First-principles data

| formula | symmetry | case | functional | volume [Å3/atom] |
|---|---|---|---|---|
| Zr₂SeTe₃ | P3m1 | (0001)-plane biaxial strain: -0.5% | rev-vdW-DF2 | 28.9 |
| MnVN2 | R-3m | -3% uniaxial strain along [11-20] | MACE-MPA-0 (machine-learned potential) | 8.3 |
| Al₂BN₃ | P6₃mc | at 12 GPa | r2SCAN meta-GGA | 8.6 |
| Hf3Zr2N5 | R-3m | +1.5% uniaxial strain along [010] | DFT-LDA | 11.5 |